Computed values

[anisotropic Eliashberg theory in PBEsol] lanthanum monochloride (P6₃/mmc): anisotropic Eliashberg T_c = 0.0 K
[anisotropic Eliashberg theory in PBEsol] LuIn₂ (P6/mmm): anisotropic Eliashberg T_c = 0.4 K